Computed values

Co$_{4}$AgAl$_{5}$ (space group P4/mmm, No. 123) | MACE-MPA-0 (machine-learned potential) | elastic constant C44 83.80 GPa | Poisson's ratio (Hill average) 0.295 | longitudinal speed of sound in a polycrystal 6.429 km/s | transverse speed of sound in a polycrystal 3.465 km/s | elastic Debye temperature 496.8 K
CsBaP (space group P4/nmm, No. 129) | MACE-MPA-0 (machine-learned potential) | elastic constant C44 8.11 GPa | Poisson's ratio (Hill average) 0.241